Q: What does a mean-field microkinetic model on r²SCAN+rVV10//rev-vdW-DF2 (worse than guessing on published processes) give for thermally driven atomic layer deposition of ruthenium on its own (0001) surface with O₂ dosed after Ru(cod)(CO)₃ (doses: 10 Pa for 2 s then 100 Pa for 10 s, with 5 s purges, cod: 1,5-cyclooctadiene) (remark: this model missed its lab check; the model has no sink for the precursor's carbon, so any that stays limits growth; no sign that the precursor is stable)?
A: The maximum ALD window temperature in a 50–400 °C scan is 400 °C.